Task: estimate the HSE06 ΔSCF on r2SCAN geometries result for Ge on Al's site next to O on N's site in wurtzite AlN [P63mc] (charge 0, atom: Ge with 3 N at 1.99 Å, part of the defect) (remark: such values missed their lab check).
Answer: Ge 2p core-level binding energy shift relative to substitutional Ge on the Al site in charge state +1 -2.10 eV

Task: estimate the DFT-r2SCAN result for wurtzite AlN doped with 16.7% Lu on the cation sites ((0001) film, equibiaxial strain +2%, one SQS realization (Al<sub>40</sub>Lu<sub>8</sub>N<sub>48</sub>), single polarization domain) (remark: the same calculation in r2SCAN+rVV10 missed its lab check).
Answer: effective piezoelectric coefficient d<sub>33</sub>,f of a clamped film along the film normal 9.10 pm/V